DFT results

a free-standing (-111) film of 5 cation layers cut from monoclinic (P21/c) ZrO2, with 1 NH3 taken up on each face per 44 Å² cell; r2SCAN+rVV10 (remark: not checked against measurements); CN_eff (cation layer 1 from the surface, two-face average) 6.1; CN_eff (cation layer 2 from the surface, two-face average) 6.8; CN_eff (cation layer 3 from the surface, two-face average) 6.7